According to LAK, MnBeGeSiAs4 in I-4 (remark: doubtful: it includes the strain energy of another functional's geometry) has an E_mix (ref. Be2GeSiAs4 and Mn2GeSiAs4, both I-4) of 35.05 meV per atom.